clean Ru(0001) surface, band of the C-H stretch of CH3 bonded to N (the higher in wavenumber of 2 such; 2 modes per cell) at the reacting site before the step NMe2* → NMe* + CH3* (earlier: NMe2 is adsorbed alone), simulation cell of 1.0 nm² by DFT-PBEsol (remark: not checked against measurements) -> IR band intensity per simulation cell (electric field along the surface normal) 37 km/mol
single Ni atom adsorbed on clean ZrN(100) by RPBE (remark: the same calculation in r2SCAN+rVV10 missed its lab check on barriers; the program warned about an electronic state) -> surface migration energy by the hopping mechanism, easiest direction 0.503 eV
β-ZrF4(100) with one additional formula unit of ZrF4, reaction Zr* + 4 F* + 3 SiBr4(g) → ZrFBr3(g) + 3 SiFBr3(g) at the added Zr atom (originally bonded to 6 F), cell area 1.54 nm² by ωB97M-V//r2SCAN+rVV10 (remark: r2SCAN+rVV10 missed its lab check on which materials etch) -> overall reaction energy per removed atom 1.08 eV
GaAs (gallium monoarsenide), S–As defect pair (SAs–AsGa), lowest-energy configuration for each charge state by DFT-HSE06 -> variation in defect formation energy with Fermi level at the top of the valence band, charge state +1, isotropic volume change of -1.5% 34 meV, variation in defect formation energy with Fermi level at the top of the valence band, charge state +1, isotropic volume change of +1.5% -34 meV, ΔEf at -2% biaxial strain in the (001) plane, lowest-energy defect orientation, q = +1, EF = E_VBM 109 meV, ΔEf at +2% biaxial strain in the (001) plane, lowest-energy defect orientation, q = +1, EF = E_VBM 67 meV, formation energy at -1% strain under [110] uniaxial stress relative to the unstrained crystal, charge state +1, energetically most favourable orientation, Fermi level at the valence band maximum 18 meV, formation energy at +1% strain under [110] uniaxial stress relative to the unstrained crystal, charge state +1, energetically most favourable orientation, Fermi level at the valence band maximum -36 meV
4H-carborundum, Si–F defect pair (SiC–FC), 4H polytype, charge 0, spin 1/2, on the quasi-cubic site of C and the quasi-cubic site of C, about C1 symmetry, nucleus: Si with 3 C at 1.86 to 1.88 Å, with the most spin by r2SCAN on HSE06 geometries -> integrated spin magnetization in the atom's Voronoi volume 0.418 electrons
A-type lanthanum sesquioxide, substitutional C on the La site (CLa), total spin moment of 1 μB in the 0 charge state and 0 μB in the -1 charge state, with a metastable structure in the 0 charge state by DD-r2SCAN + one-dimensional multiphonon theory with HSE06 coupling (remark: it has rearranged away from the named sites; one charge is never the lowest (negative U); one vibration describes it poorly; the host also self-traps holes; from an extrapolated curve; other routes probably dominate; such values missed their lab check badly, and real capture can be far faster) -> hole capture cross section by direct multiphonon emission at 300 K for the defect in charge state -1 2.7e-18 cm²
C on O's site with added H near the interface of amorphous Al2O3 on β-Ga2O3(-201), depth 3.4 Å in β-Ga2O3 (from interface 1) by DFT-HSE06 (remark: one site in one model; shallow levels aren't counted; the passivant doesn't stay bonded at the defect; includes a wider rearrangement of the stack; a more oxidized form may be more stable) -> stable defect charge with Fermi energy at the valence band top of β-Ga2O3 5 e, most stable charge state q with Fermi level at the conduction-band minimum of β-Ga2O3 -1 e
α-aluminum(III) oxide, substitutional Pt on the Al site (PtAl), charge -1, spin 1, about C3 symmetry, nucleus: O with 4 Al at 1.85 to 1.99 Å, 4.8 Å from the atom with the most spin, mean of 3 alike by DD-PBE0 on HSE06 geometries -> ¹⁷O isotropic hyperfine coupling constant -1.51 MHz, anisotropic ¹⁷O hyperfine coupling constant b (A∥ = a + 2b) -0.43 MHz, e²qQ/h for ¹⁷O 2.85 MHz, integrated spin magnetization in the atom's Voronoi volume 0.004 electrons